Simulation summary

1. D019 Al3Y(0001) under a thin melt-quenched TiN layer, 44×10¹⁸ atoms/m² layer, arithmetic mean of 2 samples, lateral supercell area 137 Å²: r2SCAN meta-GGA (remark: a learned potential made the layer) mean Al-N bond length between added atoms and the substrate 2.02 Å, mean Al-Ti bond length between added atoms and the substrate 2.92 Å, mean Y-N bond length between added atoms and the substrate 2.39 Å, mean Y-Ti bond length between added atoms and the substrate 3.29 Å
2. the gas-phase dissociative electron attachment e⁻ + Fe(CO)(NO) → Fe(NO)⁻ + CO: ωB97M-V//ωB97X-D3(BJ) (remark: not checked against measurements; spin-contaminated) thermochemical threshold energy at 0 K -0.04 eV
3. adsorbed WOCl4 on the distorted bare c-TaN(100) surface, adsorbed as the whole molecule, 0.65 per square nanometre: rev-vdW-DF2 (remark: the same calculation in r2SCAN+rVV10 missed its lab check; partly dissociated, with a bond stretched by over 18%; distant slab atoms move, so it may depend on the cell's size; the thin slab distorts; the surface is metastable, as it has a lower form) adsorption energy (negative if bound) -5.82 eV
4. M-phase (P21/c) ZrO2 (111) film with 5 layers of metal ions and vacuum on both sides, 1 HCl(ads) per side per cell, cell area 49 Å²: r2SCAN+rVV10 (remark: not checked against measurements; sensitive to the arrangement of H; the k-mesh can miss a band edge) electron affinity (from the bulk band edge, mean of both faces) 3.92 eV
5. gaseous ZnF(NH2)⁺, doublet, cation of: amidofluorozinc: ωB97X-D3(BJ) Hirshfeld charge on the Zn atom 0.86 e, Hirshfeld charge on the F atom -0.30 e, Hirshfeld charge on the amido ligand 0.43 e, Hirshfeld spin population on the Zn atom 0.04, Hirshfeld spin population on the F atom 0.00, Hirshfeld spin population on the amido ligand 0.95
6. gas-phase reaction SiMe3(NEt2) + HF → SiMe3F + HNEt2: r2SCAN-D4//PBE0-D3(BJ) (remark: not checked against measurements; the barrier from the reactants' complex may be much higher) activation enthalpy at 298 K (one step, from separated reactants) 4.4 kJ/mol
7. intermediate in the aqueous oxidation of the Si-H bond of Si(SiH3)F2-H (a cluster model of silicon) by HO2⁻, 3 further explicit waters, etchant at 1 mol/L, multistep oxidation; at this point: adduct: B3LYP-D4/C-PCM Si-H distance (bond to the leaving group) 1.483 Å, Si-O distance (new bond) 1.800 Å, angle between the new bond and the bond to the leaving group 92 degrees
8. perovskite phase of CaTiO3, (001) film clamped to the lattice of SrRuO3, space group Pmn21, pseudocubic axes a ≤ b: DFT (PBEsol) (remark: the same calculation in r2SCAN+rVV10 missed its lab check; the cell is polar, so this may be a frozen ferroelectric's response; r2SCAN+rVV10 missed a lab check of how strain shifts anatase's soft mode) soft-mode frequency along a 165 cm-1, soft-mode frequency along b 165 cm-1, soft-mode frequency along c 148 cm-1, soft-mode share of the ionic permittivity along a 0.12, soft-mode share of the ionic permittivity along b 0.12, soft-mode share of the ionic permittivity along c 0.25
9. gaseous Pt(CO)2(PF3), name: dicarbonyl(trifluorophosphine)platinum: binary-encounter-Bethe (BEB) theory on Hartree-Fock orbitals with an ωB97M-V threshold (remark: not checked against measurements; Hartree-Fock's electronic state may differ from DFT's) peak total electron-impact ionization cross section 15.3 Å², electron energy at the peak of the ionization cross section 98 eV
10. gaseous imidazole, C atom (bonded to H and 2 N), gas phase, single molecule: PBEsol ΔSCF on r2SCAN+rVV10 geometries core-level C 1s binding energy (from the vacuum level, calibrated to one measured line) 291.95 eV, core-level C 1s binding-energy shift (relative to C bonded to 4 H in gaseous CH4) 1.11 eV
11. substitutional hydrogen on an oxygen site (H_O) in amorphous InGaZnO4, averaged over sites: r2SCAN meta-GGA (remark: a learned potential made the glass; not checked against measurements) reaction energy per H of filling the vacancy from H2 gas (negative if favourable) (charge 0 when empty and +1 when filled, Fermi level at the conduction band minimum) -0.72 eV, reaction energy per H of filling the vacancy from H2 gas (negative if favourable) (charge +2 when empty and +1 when filled, Fermi level at the conduction band minimum) -0.30 eV
12. the gas-phase reaction Mg(OMe)2 → MgH(OMe) + HCHO: ωB97M(2)//PBE0-D3(BJ) (remark: not checked against measurements; the saddle lies below the separated products) activation enthalpy at 298 K (one step) 160.1 kJ/mol
13. NH2* → NH* + H* on Ru(10-11): rev-vdW-DF2 (remark: not checked against measurements) reaction energy (each species adsorbed separately) -0.64 eV
14. aqueous reaction H7FO12Si8 (SMILES F[Si]12O[SiH]3O[SiH]4O[SiH]5O[SiH](O3)O[SiH](O[SiH](O5)O[SiH](O4)O1)O2) + H2O → H9FO13Si8 (SMILES O[SiH]1O[SiH]2O[SiH]3O[SiH](O1)O[SiH]1O[SiH](O3)O[SiH](O2)O[Si](O)(F)O1), undissociated species, c = 1 mol/L, pure H2O as implicit solvent only: r2SCAN-D4/SMD//B3LYP-D4 (remark: checked against only a few measurements) Gibbs energy of reaction at 25 °C 14.4 kJ/mol
15. AB-type thermal ALD process (A = Ti(CH3CH(CH3)O)4, B = SiH3CH3) for TiSi2 on Si-terminated TiSi2(111) in the C54 structure, doses: 10 Pa for 2 s then 100 Pa for 10 s, with 5 s purges: a mean-field microkinetic model on r2SCAN+rVV10//rev-vdW-DF2 (worse than guessing on published processes) (remark: this model missed its lab check; the model has no sink for the precursor's carbon, so any that stays limits growth; saturation is unsure, as dense layers rebuild the surface; no growth of TiSi2, with solid TiC favoured; that may be false, as this functional puts deposition too far uphill) net Si growth per cycle (100 °C) 0.00 atoms/nm², net Ti growth per cycle (100 °C) 0.00 atoms/nm²
16. the asymmetric 61.9° grain boundary (1 -5 5)/(-7 -1 1) (Σ17) in CsCl-type RuAl: r2SCAN meta-GGA (remark: a lower structure may exist) excess volume per area 0.39 Å, shortest Al-Al distance 2.64 Å, shortest Al-Ru distance 2.39 Å, shortest Ru-Ru distance 2.29 Å
17. wz-ZnO, (0001) film, εxx = εyy = +1%: r2SCAN meta-GGA (remark: not checked against measurements) electromechanical coupling kt² 10.1 %
18. Zr + Sb system (two neutral atoms in free space), lowest-energy electronic solution found, interaction potential in units of the bare nucleus–nucleus Coulomb energy: scalar-relativistic r2SCAN (remark: not checked against measurements) screening function (0.8 Å apart) 0.0164, screening function (0.9 Å apart) 0.0115, screening function (1 Å apart) 0.00830
19. amorphous In-Ga-Zn oxide (In:Ga:Zn = 3:1:2), O atom (neighbours Zn at 1.99 Å (which has 5 O), In at 2.06 Å (5 O), In at 2.19 Å (6 O); 2.74 Å from the defect) at interstitial H (charge -1; as H on metal; nearest metals Ga at 1.6 Å, In at 2.2 Å, Zn at 3.2 Å, Zn at 3.3 Å and Zn at 3.3 Å): r2SCAN meta-GGA (remark: not checked against measurements; a learned potential made the glass; usually not the lowest form at this charge; without the cell's charged background, about 0.2 eV higher per unit of positive charge; with the core hole its sign may differ) initial-state O 1s binding-energy shift (relative to its element's mean in the defect-free film) -0.60 eV, initial-state O 1s binding-energy shift (relative to the same atom without the defect) -0.53 eV
20. ferroelectric orthorhombic hafnium oxide, migration of the C_O–V_O pair, path: the lowest for long-range travel along one line, charge -2: r2SCAN meta-GGA (remark: a rival form or path lies close; it may have changed its form; not checked against measurements) migration barrier at -2% biaxial strain in the (001) plane 3.373 eV, migration barrier at +2% biaxial strain in the (001) plane 2.490 eV
21. amorphous In-Ga-Zn-O (In:Ga:Zn = 2:1:1), Ga atom (bonded to 5 O; 2.85 Å from the defect) at interstitial H (charge -1; as H on metal; nearest metals Zn at 1.6 Å, Zn at 1.7 Å, In at 2.6 Å, Ga at 2.9 Å and Zn at 3.2 Å): HSE06 on r2SCAN geometries (remark: such values missed their lab check; a learned potential made the glass; usually not the lowest form at this charge; includes a lasting rearrangement of the glass) quadrupole coupling C_Q of ⁷¹Ga 24.2 MHz
22. the gas-phase protolysis SiH2I2 + CH3OH → SiH2IOCH3 + HI: PW6B95-D3(BJ)//ωB97X-D3(BJ) (remark: the same calculation in ωB97M-V missed its lab check on activation energies; a lower saddle may exist) activation enthalpy at 298 K (from separated reactants, singlet path) 46.6 kJ/mol
23. amorphous ternary oxide containing indium and zinc in a mole ratio of 1 to 2, Zn atom (bonded to 4 O; 3.69 Å from the defect) at an O vacancy holding one H (charge -1; as H on metal; the missing O was bonded to 1 In and 3 Zn; nearest metals In at 1.9 Å, Zn at 1.9 Å, Zn at 2.3 Å, Zn at 2.4 Å and Zn at 3.6 Å): r2SCAN meta-GGA (remark: not checked against measurements; a learned potential made the glass; it may ionize in a larger cell; metals trap two of the electrons, and in HSE06 such forms are almost never as stable as charge +1; without the cell's charged background, about 0.2 eV higher per unit of positive charge; with the core hole its sign may differ) initial-state Zn 1s binding-energy shift (relative to its element's mean in the defect-free film) -0.03 eV, initial-state Zn 1s binding-energy shift (relative to the same atom without the defect) 0.02 eV
24. a free-standing (101) film of 6 cation layers cut from tetragonal (P42/nmc) ZrO2, indexed on a 3.6 × 3.6 × 5.2 Å cell, bare, doped with 2 Al for Zr and 1 O vacancy per 45 Å² cell, dopants in the outermost cation layer: LDA on r2SCAN+rVV10 geometries (remark: not checked against measurements) solution energy (taking up corundum and giving off monoclinic ZrO2) 0.772 eV per Al, change on doping in the vacuum-level step (face near the dopants minus far face) 0.06 eV